Simulation summary

formula, space group, case, method, carbon-13 contact hyperfine coupling [MHz], anisotropic ¹³C HFC A_aniso (A∥ = A_iso + 2A_aniso) [MHz], Voronoi spin population of the atom [electrons]
4H-SiC, P63mc, "Mg on Si's site next to P on C's site, 4H polytype, charge +2, spin 3/2, on the quasi-cubic site of C and the quasi-cubic site of Si, about C3v symmetry, nucleus: C with 4 Si at 1.87 to 1.90 Å, 2.85 Å from the atom with the most spin, mean of 6 alike", PBEsol on HSE06 geometries, 2.58, 2.24, 0.068
C, Fd-3m, "Si on C's site next to a vacancy of C, charge -1, spin 1/2, about C2h symmetry, nucleus: C with 4 C at 1.54 to 1.56 Å, 1.54 Å from the atom with the most spin, mean of 4 alike", DD-PBE0 on HSE06 geometries, -5.55, 0.57, 0.000